Simulation summary

TiSn2 (Fddd), (010) surface, 9.7 Å film; HSEsol; DOS near EF (about ±0.2 eV) 0.477 states/eV per atom
tetragonal MgZr2In (I4/mmm, #139), (100) facet, 6.5 Å film; DFT-PBEsol; DOS near EF (about ±0.2 eV) 1.265 states/eV per atom
MnHfF6 (R-3); DFT-PBEsol (remark: doubtful); reciprocal of the direction-averaged inverse hole effective mass 1.771 m0
monoclinic As2Te3 (arsenic(III) telluride) (C2/m, #12); rVV10; Voigt–Reuss–Hill shear modulus 23.61 GPa; Young's modulus E in the Hill approximation 58.88 GPa; Poisson's ratio (Voigt–Reuss–Hill average) 0.247